Computed values

Q: What does r2SCAN+SOC give for YSc2In3Te4S2 (C2) (remark: doubtful: the cell and its end members may not have kept one structure)?
A: The energy of mixing from YSc2In3Te6 and YSc2In3S6 in the C2/m structure is 8.950 meV/atom.